Computed values

With r2SCAN ΔSCF on r2SCAN+rVV10 geometries, we obtain for a surface Hf atom (bonded to 5 O and N, and to F of the adsorbate; 1.2 Å below the adsorbate-free surface's top heavy atom) beside intact adsorbed MoF6 on HfO2(001) (monoclinic, aminated, 3.8 bridging NH2 + 3.8 bridging OH per nm²) (0.95 nm⁻² coverage) (remark: its lab check passed, but had no case like this; the surface is metastable, as it has a lower form; at best metastable, as a reacted form is lower; less sure for a transition metal in a compound) a core-level Hf 4f7/2 binding-energy shift (relative to the substrate's own line) of -0.13 eV, an initial-state part of the Hf 4f7/2 shift (relative to the substrate's own line) of -0.29 eV and a final-state (screening) part of the Hf 4f7/2 shift (relative to the substrate's own line) of 0.16 eV.